Simulation summary

rev-vdW-DF2 run on the reaction Ni(CO)4* → Ni(CO)3* + CO* on Ni-terminated δ-Ni2Si(100) (axes b < a < c) precovered with 5.7 CH3 per nm², 1.05 nm² cell (remark: the layer rearranges into a higher form than its reference, and a lower one may exist; the saddle is mainly another motion than the bond's breaking) finished: Ni-C distance in the transition state (breaking bond) = 2.82 Å, magnitude of the transition state's imaginary frequency (rigid slab) = 18 cm-1, net Bader charge on the adsorbate in the transition state = -0.48 e, zero-point correction to the forward barrier = 0.00 eV